Computed values

optB88-vdW//r²SCAN+rVV10 gives the reaction N-H* + Hf(MeCp)2Me2 → N-Hf(MeCp)Me2* + MeCpH (Hf(MeCp)2Me2 = dimethylbis(methylcyclopentadienyl)hafnium) on a-Si₃N₄ with 4.3 NH₂/nm² and 4.3 NH/nm² (supercell area of 2.33 nm²) (remark: not checked against measurements; its edge-sharing tetrahedra may be unusually reactive; one patch of a glass that a learned potential made; the slab has a lower form) an adsorbed-product state energy with respect to the isolated reactants of -0.53 eV, a reaction energy between isolated reactants and isolated products of 0.14 eV and a byproduct desorption energy, E_des of 0.67 eV.
r²SCAN+rVV10 gives the reaction Ru(EtCp)2 → C14H17Ru* + H* (by C-H scission; Ru(EtCp)2 = bis(ethylcyclopentadienyl)ruthenium) at a full inhibitor layer of (dimethylamino)trimethylsilane (bound by SiMe3(NMe2) → SiC5H14N* + ½ H2; 2.0 per nm²) on clean (110) surface of molybdenum (supercell area of 1.54 nm²) (remark: not checked against measurements; the inhibitors move aside, over an unknown barrier) a saddle-point energy relative to the isolated reactants of 0.58 eV, a reaction barrier from the adsorbed state of 1.35 eV, an ETS(inhibited) − ETS(uninhibited), each at its best site of 3.67 eV and an adsorbed-product state energy with respect to the isolated reactants of -0.50 eV.
a mean-field microkinetic model on RPBE//rev-vdW-DF2 (worse than guessing on published processes) gives thermal ALD of MoSi2 on Si-terminated tetragonal MoSi2(112) from Mo((CH3)3CN)2(N(CH3)2)2, then SiHCl3, then H2 (doses: 10 Pa for 2 s then 100 Pa for 10 s then 100 Pa for 10 s, with 5 s purges) (remark: this model missed its lab check; growth from the precursor alone may be false; the model has no sink for the precursor's carbon, so any that stays limits growth; some by-products' volatility is assumed; saturation is unsure, as dense layers rebuild the surface; no growth of MoSi2; that may be false, as this functional puts deposition too far uphill) a net Mo growth per cycle at 100 °C of 0.00 atoms/nm², a net Si growth per cycle at 100 °C of 0.00 atoms/nm², a net Mo growth per cycle at 200 °C of 0.00 atoms/nm², a net Si growth per cycle at 200 °C of 0.00 atoms/nm², a net Mo growth per cycle at 300 °C of 0.00 atoms/nm² and a net Si growth per cycle at 300 °C of 0.00 atoms/nm².
r2SCAN meta-GGA gives an O atom (bonded to 2 In, 1 Ga and 1 Zn; 3.04 Å from the defect) at interstitial H (charge -1; as a hydroxyl; nearest metals Ga at 2.5 Å, In at 2.6 Å, In at 2.9 Å, Ga at 2.9 Å and In at 3.0 Å) in amorphous InGaZnO4 of low density (5.24 g/cm³) (remark: not checked against measurements; a learned potential made the glass; metals trap two of the electrons, and in HSE06 such forms are almost never as stable as charge +1; includes a lasting rearrangement of the glass; without the cell's charged background, about 0.2 eV higher per unit of positive charge; with the core hole its sign may differ) an O 1s XPS binding energy shift (initial-state approximation) referenced to the mean of all O sites in the defect-free film of -0.12 eV and an initial-state O 1s core-level binding energy shift relative to the same atom in the defect-free structure of -0.65 eV.